dissociation of adsorbed SiHI into SiI* and H* on Si-terminated NiSi<sub>2</sub>(111) by rev-vdW-DF2 (remark: not checked against measurements) → ΔE<sub>r</sub> (each adsorbed species calculated separately) -0.21 eV
surface decomposition of Mo(OH)* to Mo* + OH* over Mo(110) by rev-vdW-DF2 (remark: this method puts whole depositions too far uphill) → ΔE<sub>r</sub> (each adsorbed species calculated separately) -0.37 eV
SiCl<sub>2</sub>I* ⟶ SiCl<sub>2</sub>* + I* at the Si-terminated (011) facet of IrSi (lattice constants b < a < c) by RPBE//rev-vdW-DF2 (remark: not checked against measurements) → ΔE<sub>r</sub> (each adsorbed species calculated separately) -0.74 eV
decomposition of surface-bound Al(CH<sub>3</sub>O)(CH<sub>3</sub>) to surface-bound Al(CH<sub>3</sub>) and CH<sub>3</sub>O on aluminum-terminated Al<sub>3</sub>Ta(110) by RPBE//rev-vdW-DF2 (remark: this method puts whole depositions too far uphill) → ΔE<sub>r</sub> (each adsorbed species calculated separately) 0.61 eV
the reaction Al(CH3CH(CH2)CH3)3Br* + TiBr3* → Al(CH3CH(CH2)CH3)2Br* + Ti(CH3CH(CH2)CH3)Br3* on Al-terminated γ-TiAl(110) by rev-vdW-DF2 (remark: this method puts whole depositions too far uphill) → ΔE<sub>r</sub> (each adsorbed species calculated separately) -0.54 eV
reaction CCHCCHCHO* + O* → CCHCCHCO* + OH* on the Ru(0001) surface by r²SCAN+rVV10//rev-vdW-DF2 (remark: not checked against measurements) → ΔE<sub>r</sub> (each adsorbed species calculated separately) 0.42 eV
O-transfer step from adsorbed CCO to the Rh(111) surface, CCO* → C2* + O* by RPBE//rev-vdW-DF2 (remark: not checked against measurements) → ΔE<sub>r</sub> (each adsorbed species calculated separately) 1.34 eV
reaction of adsorbed H<sub>2</sub>O with adsorbed Br to give adsorbed HBr and OH on the Si-terminated hexagonal MoSi<sub>2</sub>(10-11) surface by optB88-vdW//rev-vdW-DF2 (remark: not checked against measurements; the surface itself rearranges) → ΔE<sub>r</sub> (each adsorbed species calculated separately) 0.32 eV
pristine W(110), reaction [C5H14NSi]* + Hf(MeCp)2Me(OMe) → Me* + [C5H14NSi]Hf(MeCp)2(OMe)* (Hf(MeCp)2Me(OMe) = methoxo(methyl)bis(methylcyclopentadienyl)hafnium) at a full inhibitor layer of (dimethylamino)trimethylsilane (bound by SiMe3(NMe2) → SiC5H14N* + ½ H2; 2.0 per nm²), surface cell area 1.48 nm² by optB88-vdW//r²SCAN+rVV10 (remark: not checked against measurements; other bonds change too) → energy change of reaction from isolated reactants to adsorbed products -0.13 eV
surface reaction AlF<sub>3</sub>_ads → AlF<sub>2</sub>_ads + F_ads on CoAl(110), Al/Co termination by rev-vdW-DF2 (remark: this method puts whole depositions too far uphill) → ΔE<sub>r</sub> (each adsorbed species calculated separately) 0.54 eV
reaction AlH(acac)* → Al(acac)* + H* on Ir(111), acac: acetylacetonate by optB88-vdW//rev-vdW-DF2 (remark: this method puts whole depositions too far uphill) → ΔE<sub>r</sub> (each adsorbed species calculated separately) 0.06 eV
reaction Co(Cp)* → Co(cyclo[CCHCHCHCH])* + H* on Co/Si-terminated CoSi(100) by rev-vdW-DF2 (remark: this method puts whole depositions too far uphill) → ΔE<sub>r</sub> (each adsorbed species calculated separately) 0.63 eV